Calculated properties

DFT-PBEsol predicts that LiRa2ReO6 (Fm-3m) has a VRH shear modulus G of 42.71 GPa, a Young's modulus (Voigt–Reuss–Hill average) of 110.8 GPa, a c11 of 122.6 GPa, a c12 of 75.02 GPa and a c44 of 63.15 GPa.
SevenNet-l3i5 (machine-learned potential) gives ordered Ga0.2In0.6Al0.2N (Imm2) a VRH shear modulus G of 62.32 GPa, a Young's modulus (Voigt–Reuss–Hill average) of 163.4 GPa, a Hill-averaged Poisson ratio of 0.311, an empirical Vickers hardness estimate of 9.410 GPa, a polycrystalline longitudinal sound velocity of 6.124 km s⁻¹ and a polycrystalline shear wave velocity of 3.206 km s⁻¹.
EAM (force field) predicts that NiPt2Cu4 (R3m) has a VRH shear modulus G of 42.66 GPa, a Young's modulus (Voigt–Reuss–Hill average) of 117.0 GPa, a c11 of 211.1 GPa, a c12 of 119.4 GPa, a c13 of 110.2 GPa and a c33 of 272.3 GPa.
PET-OMAD-S (machine-learned potential) gives La3Pd4Ga4 (Immm) (remark: doubtful: it relaxed to a cell whose proportions differ from the given one's by over 8%) a VRH shear modulus G of 26.40 GPa, a Young's modulus (Voigt–Reuss–Hill average) of 71.80 GPa, a Hill-averaged Poisson ratio of 0.360, a polycrystalline longitudinal sound velocity of 3.830 km s⁻¹, a polycrystalline shear wave velocity of 1.791 km s⁻¹ and a θD^el of 219.1 K.
PET-OMat-S (machine-learned potential) predicts that Zr3TaSi2 (P-3m1) has a VRH shear modulus G of 38.89 GPa, a Young's modulus (Voigt–Reuss–Hill average) of 106.3 GPa, a c11 of 190.2 GPa, a c12 of 141.7 GPa, a c13 of 72.17 GPa and a c33 of 248.9 GPa.
DFT-r2SCAN gives BaFeRhO6 (P312) (remark: doubtful) a VRH shear modulus G of 39.93 GPa, a Young's modulus (Voigt–Reuss–Hill average) of 106.4 GPa, a c11 of 194.7 GPa, a c12 of 94.02 GPa, a c13 of 65.35 GPa and a c33 of 135.4 GPa.
MACE-MPA-0 (machine-learned potential) predicts that TiFe3PtNi (Amm2) has a VRH shear modulus G of 60.56 GPa, a Young's modulus (Voigt–Reuss–Hill average) of 162.7 GPa, a Hill-averaged Poisson ratio of 0.343, a polycrystalline longitudinal sound velocity of 5.039 km s⁻¹, a polycrystalline shear wave velocity of 2.461 km s⁻¹ and a θD^el of 350.1 K.
DFT-r2SCAN predicts that Sr2LuFeO6 (Fm-3m) has a VRH shear modulus G of 84.28 GPa, a Young's modulus (Voigt–Reuss–Hill average) of 215.3 GPa, a c11 of 310.6 GPa, a c12 of 86.34 GPa, a c44 of 69.52 GPa and a largest on-site spin moment of 2.567 Bohr magnetons.
PET-OMat-S (machine-learned potential) predicts that ordered Sn0.0625Ge0.875Si0.0625 (P3m1) has a VRH shear modulus G of 39.58 GPa, a Young's modulus (Voigt–Reuss–Hill average) of 95.50 GPa, a c11 of 109.3 GPa, a c12 of 30.75 GPa, a c13 of 20.24 GPa and a c33 of 127.2 GPa.
PET-OMAD-S (machine-learned potential) predicts that Ta2Nb4As3N3 (Cm) has a VRH shear modulus G of 126.8 GPa, a Young's modulus (Voigt–Reuss–Hill average) of 320.9 GPa, a Hill-averaged Poisson ratio of 0.265, a polycrystalline longitudinal sound velocity of 6.313 km s⁻¹, a polycrystalline shear wave velocity of 3.568 km s⁻¹ and a θD^el of 491.4 K.
PET-OMat-S (machine-learned potential) gives Yb3InN2 (P63/mmc) (remark: doubtful: it relaxed to a cell whose proportions differ from the given one's by over 8%) a VRH shear modulus G of 67.36 GPa, a Young's modulus (Voigt–Reuss–Hill average) of 166.1 GPa, a c11 of 214.6 GPa, a c12 of 60.14 GPa, a c13 of 53.34 GPa and a c33 of 174.2 GPa.
PET-OMat-S (machine-learned potential) predicts that Cr6IrRh (Pm-3) has a VRH shear modulus G of 90.10 GPa, a Young's modulus (Voigt–Reuss–Hill average) of 238.7 GPa, a c11 of 392.5 GPa, a c12 of 144.2 GPa, a c44 of 72.53 GPa and a Hill-averaged Poisson ratio of 0.325.
MACE-MPA-0+D3(BJ) (machine-learned potential) gives LaAlS3 (R-3c) (remark: doubtful: the cell is unstable against strain in DFT) a VRH shear modulus G of 33.32 GPa, a Young's modulus (Voigt–Reuss–Hill average) of 90.08 GPa, a c11 of 157.2 GPa, a c12 of 98.03 GPa, a c13 of 67.72 GPa and a c33 of 139.5 GPa.
MACE-MPA-0 (machine-learned potential) gives LiCa5Ag5Sn (Imm2) a VRH shear modulus G of 14.93 GPa, a Young's modulus (Voigt–Reuss–Hill average) of 38.89 GPa, a Hill-averaged Poisson ratio of 0.303, a polycrystalline longitudinal sound velocity of 3.307 km s⁻¹, a polycrystalline shear wave velocity of 1.759 km s⁻¹ and a θD^el of 200.6 K.
PET-MAD-S 1.6 (machine-learned potential) predicts that BaPdSn2 (Cmcm) has a VRH shear modulus G of 24.50 GPa, a Young's modulus (Voigt–Reuss–Hill average) of 63.80 GPa, a Hill-averaged Poisson ratio of 0.302, a polycrystalline longitudinal sound velocity of 3.494 km s⁻¹, a polycrystalline shear wave velocity of 1.860 km s⁻¹ and a θD^el of 203.2 K.
MACE-MPA-0 (machine-learned potential) predicts that CaAl2P2 (P63/mmc) has a VRH shear modulus G of 44.62 GPa, a Young's modulus (Voigt–Reuss–Hill average) of 110.4 GPa, a c11 of 144.0 GPa, a c12 of 49.09 GPa, a c13 of 37.14 GPa and a c33 of 106.1 GPa.
PET-OMat-S (machine-learned potential) gives Co2BiAsS2 (P21) a VRH shear modulus G of 70.34 GPa, a Young's modulus (Voigt–Reuss–Hill average) of 176.4 GPa, a Hill-averaged Poisson ratio of 0.254, a polycrystalline longitudinal sound velocity of 5.178 km s⁻¹, a polycrystalline shear wave velocity of 2.974 km s⁻¹ and a θD^el of 388.6 K.
MACE-MPA-0 (machine-learned potential) predicts that VAg6In (P4/mmm) (remark: not the ground state) has a VRH shear modulus G of 21.32 GPa, a Young's modulus (Voigt–Reuss–Hill average) of 58.20 GPa, a c11 of 89.75 GPa, a c12 of 60.96 GPa, a c13 of 66.22 GPa and a c33 of 81.27 GPa.
PET-OMat-S (machine-learned potential) predicts that PbSrPBr (R3m) has a VRH shear modulus G of 12.20 GPa, a Young's modulus (Voigt–Reuss–Hill average) of 30.34 GPa, a c11 of 54.40 GPa, a c12 of 15.36 GPa, a c13 of 8.00 GPa and a c33 of 23.44 GPa.
SG4 predicts that ordered AgInS1.5Te0.5 (C2) has a VRH shear modulus G of 14.09 GPa, a Young's modulus (Voigt–Reuss–Hill average) of 38.93 GPa, a Hill-averaged Poisson ratio of 0.382, a polycrystalline longitudinal sound velocity of 3.696 km s⁻¹ and a polycrystalline shear wave velocity of 1.617 km s⁻¹.
PET-OMat-S (machine-learned potential) predicts that NbPd6Cu (Amm2) has a VRH shear modulus G of 63.68 GPa, a Young's modulus (Voigt–Reuss–Hill average) of 169.3 GPa, a maximum zone-centre phonon frequency ω_max of the modelled cell of 221.2 cm^-1, an energy difference ΔE with respect to the P4/mmm ordered configuration of 6.540 meV/atom, a Hill-averaged Poisson ratio of 0.329 and a polycrystalline longitudinal sound velocity of 4.795 km s⁻¹.
PET-OMat-S (machine-learned potential) predicts that NbAlCo2 (Amm2) has a VRH shear modulus G of 73.78 GPa, a Young's modulus (Voigt–Reuss–Hill average) of 193.8 GPa, a Hill-averaged Poisson ratio of 0.313, a polycrystalline longitudinal sound velocity of 6.041 km s⁻¹, a polycrystalline shear wave velocity of 3.152 km s⁻¹ and a θD^el of 443.2 K.
rVV10 predicts that LuTaS4 (P2/m) has a VRH shear modulus G of 25.40 GPa, a Young's modulus (Voigt–Reuss–Hill average) of 62.49 GPa and a Hill-averaged Poisson ratio of 0.230.
PET-OMat-S+D3(BJ) (machine-learned potential) predicts that ordered In0.75Ga0.25P (I-42m) (fixed In3GaAs4 cell) has a VRH shear modulus G of 32.14 GPa, a Young's modulus (Voigt–Reuss–Hill average) of 74.27 GPa, a c11 of 66.41 GPa, a c12 of 20.49 GPa, a c13 of 20.79 GPa and a c33 of 66.15 GPa.